Compound  Symmetry  System  Theory  Remark  Result
monoclinic Co2V2O5(SeO3)2 (10-2) surface  P2_1/m  top layer 2 O (out of V2O2), then O, 2 V (out of V2O2), 4 O, Co2O, Se, O, O2Se, O2Se, O, Se, Co2O, 4 O and V2O2  r2SCAN+U  -  μ_loc (topmost Co atoms) 2.52 μ_B
orthorhombic SrCaSn  Pnma  La_Sr, growth conditions giving the lowest defect formation energy  r2SCAN with HSE06 band edges  -  formation energy (charge +1, Fermi level at VBM) -0.34 eV; formation energy (charge 0, Fermi level at VBM) 0.32 eV
cubic SnF3 (100) surface  Fm-3m  top layer F, then Sn2F4, from the bulk band edges  HSE06  -  electron affinity χ 4.2 eV
AlVO4  C2/m  F on O's site, site 4i at 0.14 0 0.01  r2SCAN with HSE06 band edges  further charges may be stable  zero-phonon line energy E_ZPL for capture of a hole by the defect with charge 0 2.48 eV; dFC (hole capture, initial charge state 0) 0.60 eV; avg. phonon energy (h⁺ capture at q = 0) 92 meV; lower bound on the electron–phonon coupling strength (Huang–Rhys S) for hole capture at defect charge 0 6.6; classical hole capture barrier from the configuration coordinate diagram (initial charge 0) 1.46 eV; luminescence band maximum for radiative capture of a hole by the defect with charge 0 1.87 eV
hexagonal BaHfSi3O9  P-6c2  Va_Ba  r2SCAN with HSE06 band edges  further charges may be stable  ZPL energy for electron capture by the -1 charge state 4.67 eV; relaxation energy E_rel (electron capture, initial charge -1) 1.62 eV; mean energy of the phonons coupled to electron capture by a center of charge -1 72 meV; lower-bound estimate of the Huang–Rhys parameter S for electron trapping in charge state -1 22.5; classical barrier for electron capture by multiphonon emission at a center of charge -1 1.45 eV; peak photon energy emitted if electron capture by the -1 charge state is radiative 3.06 eV
rhombohedral Cu4Ti7S16 (10-11) surface  R3m  top layer S (out of 3 S), then Cu and, on the other side, top layer 2 S (out of 3 S), then S  r2SCAN  -  mean specific surface energy 0.59 J m⁻²; mean tensile surface stress τ (in-plane average) 0.8 N/m
rock-salt MgO  -  (Al_Mg–Ga_Mg) defect complex  HSE06  -  magnetic moment (q = +2) 0 μ_B; magnetic moment (q = 0) 0 μ_B
CsScMo2O8  P-3m1  Zr on Sc's site, in the growth that favours it most  r2SCAN with HSE06 band edges  further charges may be stable  formation energy (EF = Eg/2) -0.81 eV